First-principles data

WC-type TaN, H(i) migration by DFT-r2SCAN -> migration barrier along [0 0 1] 1.81 eV, activation barrier for 3D migration (upper bound) 2.59 eV
BN (F-43m), Co migration by the interstitial mechanism, zinc-blende, charge 0, unpaired electrons: 1 by DFT-r2SCAN -> 3D migration barrier 0.86 eV
GaAs, Mo migration by the interstitial mechanism, zinc-blende, charge 0 by RPA+ on r2SCAN's orbitals (remark: If the spin changes on the way, to 4 unpaired electrons, the barrier in r2SCAN could be as low as 1.26 eV; If the spin changes on the way, to 4 unpaired electrons, the barrier in HSE06 could be as low as 1.27 eV; If the spin changes on the way, to 2 unpaired electrons, the barrier in r2SCAN in the smaller cell could be as low as 1.69 eV) -> 3D migration barrier 2.10 eV
zinc-blende GaP, Be(i) migration, q=+2 by CCSD(T) embedded in RPA+ -> 3D migration barrier 0.96 eV
Si2N2O (Cmc21), Sb migration by the interstitial mechanism, orthorhombic, charge +1 by DFT-HSE06 -> migration barrier along [0 0 1] 1.01 eV
monoclinic Ti3SnO8 (P2), vacancy-mediated O self-diffusion, ion charge: -2, path: the easiest by r2SCAN on a learned potential's paths -> migration barrier 1.37 eV
orthorhombic Sc2InO (Cmcm), vacancy-mediated O self-diffusion, path: the easiest by r2SCAN on a learned potential's paths -> migration barrier 2.48 eV
ordered zinc-blende Si0.5Ge0.5, La(i) migration, q=+3 by DFT-r2SCAN (remark: In r2SCAN, at the highest saddle, a mostly empty level lies below the host's valence edge, so the defect may not quite hold this charge there; At the highest saddle the closed shell isn't the lowest electronic state) -> 3D migration barrier 1.17 eV
bixbyite Y2O3, vacancy-mediated O self-diffusion, q=+2 by DFT-HSE06 (remark: not checked against measurements) -> migration energy for a nearest-neighbour jump of 2.92 Å 0.94 eV
HfO2 (Pca21), Si migration by the vacancy mechanism, polar orthorhombic, on Hf's site, paired with a vacancy of Hf, charge -4 by DFT-r2SCAN -> migration barrier along [1 0 0] 3.43 eV, peak energy of the highest guest-atom jump 2.68 eV, upper bound to the energy barrier for 2D migration in the (0 1 0) plane 3.52 eV, activation barrier for 3D migration (upper bound) 4.38 eV
rock-salt LiI, vacancy-mediated Li self-diffusion, q=-1 by RPA+ on r2SCAN's orbitals -> migration energy for a nearest-neighbour jump of 4.26 Å 0.27 eV
perovskite BaSnO3, vacancy-mediated Ba self-diffusion, ion charge: 2, path: the easiest by HSE06 on a learned potential's paths -> migration barrier 4.50 eV
bixbyite In2O3, C(i) migration, q=+4 by RPA+ on r2SCAN's orbitals (remark: this method missed its lab check) -> 3D migration barrier 1.79 eV
orthorhombic YF3, Ge(i) migration, q=0 by DFT-r2SCAN -> migration barrier along [0 1 0] 0.42 eV, activation barrier for 3D migration (upper bound) 1.01 eV
ordered zinc-blende In0.5Ga0.5As, Cu(i) migration, q=+1 by RPA+ on HSE06's orbitals (remark: The lowest form's or the saddle's largest moves, in the smaller cell and then in HSE06, add up to over 0.8 Å, so HSE06's value is less sure; The program warned of gap_may_close) -> ΔEm for migration in the (0 0 1) plane 0.32 eV
LaRh2Zn2B (P4/mmm), Rh migration by the interstitial mechanism, path: the easiest by r2SCAN on a learned potential's paths -> migration barrier 0.93 eV